DFT (LDA) predicts that a sheet of MoSTe in P63mc (2 layers) (remark: doubtful) has a work function of 3.59 eV.

DFT-PBEsol gives an ordered Ta0.5Nb0.5N(11-20) slab in #187 (7.4 Å film) a work function of 4.10 eV.

DFT (LDA) predicts that a two-dimensional crystal of MoReS4 in #6 (3 layers) has a work function of 4.68 eV.

DFT (LDA) predicts that the (001) surface of rock-salt InN in Fm-3m (14.0 Å film) (remark: doubtful) has a work function of 4.58 eV.

r2SCAN+rVV10 predicts that a NiCu(001) slab in #12 (12.6 Å film) has a work function of 4.68 eV.

DFT-PBEsol predicts that a L10 NiFe(110) slab in #123 (10.5 Å film) has a work function of 4.72 eV.

DFT-PBE predicts that a VCrPt4(100) slab in #12 (8.4 Å film) (remark: not the ground state) has a work function of 4.99 eV.

revPBE gives the (110) surface of Ba2InBi in Amm2 (3.6 Å film) a work function of 2.35 eV.